According to HSE06 at r2SCAN's lattice, B on Mg's site next to Ti on Mg's site in MgO in Fm-3m (charge +3, Cs symmetry, local vibrational mode: the highest of 4) (remark: its lab check passed, but had no case like this) has an ω_harm of 1192 cm⁻¹.